Simulation summary

1. PtAuZn (space group Amm2): r2SCAN intensity reflection coefficient at 450 nm 51 %, intensity reflection coefficient at 550 nm 56 %, intensity reflection coefficient at 633 nm 61 %, intensity reflection coefficient at 650 nm 62 %
2. Sc4TiAs5 (space group I4/m): r2SCAN intensity reflection coefficient at 450 nm 43 %, intensity reflection coefficient at 550 nm 44 %, intensity reflection coefficient at 633 nm 43 %, intensity reflection coefficient at 650 nm 42 %